V3CrMn in Cmcm
functional: DFT (PBEsol)
E_form: -0.20 eV atom⁻¹

LiLa2O3H in Immm
functional: DFT (r2SCAN)
E_form: -2.79 eV atom⁻¹

YNiIn2 in Cmcm
functional: PET-OMat-S (machine-learned potential)
E_form: -0.46 eV atom⁻¹

NiSb2O6 in P42/mnm
functional: hybrid DFT (HSE06)
E_form: -1.47 eV atom⁻¹

Hf2TaMoGe2 in Pmc21
functional: MACE-MPA-0 (machine-learned potential)
E_form: -0.58 eV atom⁻¹

CaMg4Au2 in P42/mnm
functional: DFT (r2SCAN)
E_form: -0.52 eV atom⁻¹

YNiCu in Pmma
functional: DFT (PBEsol)
E_form: -0.30 eV atom⁻¹

CdZn2SeTe2 in I-4m2
functional: DFT (PBEsol)
E_form: -0.45 eV atom⁻¹